DFT results

Task: estimate the r2SCAN+SOC result for the point defect Mg_Ti in CGaTi2 MAX phase (1 out of 16).
Answer: density of states within about 0.4 eV of the Fermi level 0.391 states/eV per atom

Task: estimate the r2SCAN+SOC result for I substituting for S (4-fold site) in V3S4 [P63/m] (1 in 16).
Answer: density of states within about 0.4 eV of the Fermi level 0.459 states/eV per atom

Task: estimate the r2SCAN+SOC result for Sr4Bi2Sb [I-42d].
Answer: density of states within about 0.4 eV of the Fermi level 0.592 states/eV per atom

Q: What does DFT (LDA) give for the point defect W_Fe in bcc iron (1 out of 32)?
A: The density of states within about 0.4 eV of the Fermi level is 0.983 states/eV per atom, the spin polarisation near the Fermi level is 25.24 %, the net spin moment of the cell is 66.53 μB and the largest spin moment on one atom is 2.374 μB.

Task: estimate the HSEsol result for the point defect v_Ga^× in AlCuGa4O8 [F-43m] (cell size N_atoms = 28) (remark: doubtful: a missing or small moment may come from starting with too little spin, or none).
Answer: density of states within about 0.4 eV of the Fermi level 0.126 states/eV per atom

Q: What does rev-vdW-DF2 give for the point defect Mo_W^× in ordered W0.5Mo0.5Si [P4mm] (cell size N_atoms = 32)?
A: The density of states within about 0.4 eV of the Fermi level is 0.336 states/eV per atom.

Task: estimate the DFT-r2SCAN result for the point defect v_Ag^× in AgCu2Sc4Zn [R-3m] (cell size N_atoms = 32).
Answer: density of states within about 0.4 eV of the Fermi level 0.781 states/eV per atom

Q: What does r2SCAN+rVV10 give for the point defect Fe_V in corundum-type vanadium sesquioxide (1 out of 16)?
A: The density of states within about 0.4 eV of the Fermi level is 0.470 states/eV per atom, the spin polarisation near the Fermi level is 87.22 %, the net spin moment of the cell is 33 μB and the largest spin moment on one atom is 3.570 μB.

Task: estimate the MS-B86bl result for the point defect Va_Nb^× in Nb2Si2V [P4/mbm] (cell size N_atoms = 30).
Answer: density of states within about 0.4 eV of the Fermi level 0.565 states/eV per atom

Q: What does rMS-RPBEl give for GaHfPt6 [P4/mmm]?
A: The density of states within about 0.4 eV of the Fermi level is 0.466 states/eV per atom.

Q: What does DFT-PBEsol give for Cu3Pd2 [C2/m]?
A: The density of states within about 0.4 eV of the Fermi level is 0.441 states/eV per atom.

Q: What does DFT-PBEsol give for GaPdY2 [P4/mmm]?
A: The density of states within about 0.4 eV of the Fermi level is 0.599 states/eV per atom.

Q: What does DFT-r2SCAN give for the point defect Pt_Fe in B2 iron monoaluminide (12.5% Pt-doped) (remark: doubtful: the cells may be in different spin or electronic states, so their differences needn't come from the stated change)?
A: The density of states within about 0.4 eV of the Fermi level is 0.707 states/eV per atom, the spin polarisation near the Fermi level is -50.05 %, the net spin moment of the cell is 10.26 μB and the largest spin moment on one atom is 2.284 μB.

Q: What does DFT-PBEsol give for the point defect Zn_Si^× in BaGeSiZn2 [I4mm] (cell size N_atoms = 25)?
A: The density of states within about 0.4 eV of the Fermi level is 0.226 states/eV per atom.

Q: What does r2SCAN+rVV10 give for a neutral Au vacancy in Ni7Au2 [P-31m] (27-atom cell)?
A: The density of states within about 0.4 eV of the Fermi level is 0.984 states/eV per atom, the spin polarisation near the Fermi level is -68.03 %, the net spin moment of the cell is 16.99 μB and the largest spin moment on one atom is 0.939 μB.

Q: What does mBEEF give for the point defect v_Sb^× in Ni2SbSn [P-6m2] (cell size N_atoms = 32)?
A: The density of states within about 0.4 eV of the Fermi level is 0.508 states/eV per atom.